First-principles data

Calculations on a surface Ir atom (bonded to 9 Ir, and to Cl and Ti of the adsorbate; 0.1 Å above the adsorbate-free surface's top heavy atom) beside intact adsorbed TiCl4 on bare Ir(111) (coverage 0.98 per nm²) with r²SCAN on r²SCAN+rVV10 geometries yield a Bader charge on Ir in the ground state of 0.01 e and a net Bader charge of the core-ionized iridium atom, core-hole charge included of -0.14 e.